Calculated properties

formula  method  remark  result
Fm-3m Pt(111) on Cmcm ZrGe2(021)  r²SCAN+rVV10  -  W_sep 3.84 J m⁻²; minimum distance across the interface d_min 2.34 Å; contact potential difference Φ(Pt) − Φ(ZrGe₂) 1.00 eV
Cmc21 Ag2GeS3(110) on P42/mnm MgTa2O6(100)  r²SCAN+rVV10  -  W_sep 0.746 J m⁻²; minimum distance across the interface d_min 1.82 Å; interface dipole 0.0669 eV
TiSe(101̄0) on top of Nb₄O₅(101)  r²SCAN+rVV10  -  W_sep 1.48 J m⁻²; minimum distance across the interface d_min 1.88 Å; contact potential difference Φ(TiSe) − Φ(Nb₄O₅) -0.0835 eV
cubic CdS(110) on top of Mg₃P₂(110)  r²SCAN+rVV10  -  W_sep 1.48 J m⁻²; minimum distance across the interface d_min 2.42 Å; interface dipole 0.507 eV
MgSiN₂(010) on top of ferroelectric orthorhombic ZrO₂(100)  r²SCAN+rVV10  -  W_sep 3.28 J m⁻²; minimum distance across the interface d_min 1.66 Å; interface dipole -1.04 eV
Pt(110) on top of NiS(022̄1)  r²SCAN+rVV10  -  W_sep 2.72 J m⁻²; minimum distance across the interface d_min 2.25 Å; contact potential difference Φ(Pt) − Φ(NiS) 0.131 eV
RbYS₂(101̄1) on top of Ca₃SiO(001)  r²SCAN+rVV10  -  W_sep 0.618 J m⁻²; minimum distance across the interface d_min 2.74 Å; interface dipole -0.538 eV
BAs(111)B on top of Si(111), coincidence cell 3  r²SCAN+rVV10  -  W_sep 2.31 J m⁻²; minimum distance across the interface d_min 1.97 Å; interface dipole 0.0764 eV
TiC(100) on top of cubic TaN(100)  r²SCAN+rVV10  -  W_sep 4.50 J m⁻²; minimum distance across the interface d_min 2.16 Å; contact potential difference Φ(TiC) − Φ(TaN) 1.42 eV
AlInAs₂(001) [zincblende (100)] on top of Te(101̄0)  r²SCAN+rVV10  -  W_sep 0.685 J m⁻²; minimum distance across the interface d_min 2.67 Å; interface dipole -0.212 eV
W(110) on Ta2C(0001) (anti-CdI2 structure)  r²SCAN+rVV10  -  W_sep 5.92 J m⁻²; W_adh (upper limit 2 × metal surface energy) 5.92 J m⁻²; contact angle 59.1 °; metal–substrate distance 2.41 Å
Ta(110) on top of TiO₂(101) (I4₁/amd)  r²SCAN+rVV10  this method failed a lab check: work of separation  W_sep 2.29 J m⁻²
Pnma CaZrO3(100) on F-43m GaAs(110)  r²SCAN+rVV10  -  W_sep 1.36 J m⁻²; minimum distance across the interface d_min 1.90 Å; interface dipole -1.18 eV
BaGeO₃(001) on top of WSe₂(0001)  r²SCAN+rVV10  -  W_sep 0.332 J m⁻²; minimum distance across the interface d_min 3.05 Å; interface dipole -0.301 eV
Ag₂F(011̄1) on top of WB(112)  r²SCAN+rVV10  -  W_sep 1.84 J m⁻²; minimum distance across the interface d_min 2.09 Å; contact potential difference Φ(Ag₂F) − Φ(WB) -0.126 eV
Cmcm TiSi2(010) on Pm-3m MgAg(110)  r²SCAN+rVV10  -  W_sep 1.98 J m⁻²; minimum distance across the interface d_min 2.54 Å; contact potential difference Φ(TiSi₂) − Φ(MgAg) 0.0814 eV